With r²SCAN+rVV10 on r²SCAN geometries, we obtain for cleavage through a sheet of Fe on Mo sites in the (001) plane of MoSi₂ [I4/mmm, no. 139] (C11b structure, 2.44 Fe per nm² or 1 per 4 primitive cells of the plane, neutral cell, cut between atomic planes 1.33 Å apart, with Si outermost on both sides) (remark: not checked against measurements) a change in relaxed work of separation per Fe atom (bulk-to-surface segregation energy, negative if embrittling) of -1.26 eV, a change in relaxed work of separation ΔW_sep/W_sep,0 relative to the pure crystal of -9.0 % and an ideal work of separation to form two relaxed surfaces of 4.98 J/m². With DFT-r2SCAN, we obtain for cleavage through a sheet of interstitial Fe in the (10-10) plane of AlN [P6₃mc, no. 186] (wurtzite structure, 1.62 Fe per nm² or 1 per 4 primitive cells of the plane, neutral cell, cut between atomic planes 1.79 Å apart, with Al and N outermost on both sides) (remark: not checked against measurements; may depend on the slab's thickness) a change in relaxed work of separation per Fe atom (bulk-to-surface segregation energy, negative if embrittling) of -4.70 eV, a change in relaxed work of separation ΔW_sep/W_sep,0 relative to the pure crystal of -25.2 % and an ideal work of separation to form two relaxed surfaces of 3.62 J/m².